Task: estimate the r²SCAN+rVV10 result for triclinic C11H16N2O2S (space group P-1).
Answer: number of electrons in occupied 2p states per C atom 2.9, occupied C 2p band centre relative to the VBM -5.41 eV, number of electrons in occupied 1s states per H atom 0.7, occupied H 1s band centre relative to the VBM -5.76 eV, number of electrons in occupied 2p states per O atom 4.8 and occupied O 2p band centre relative to the VBM -4.07 eV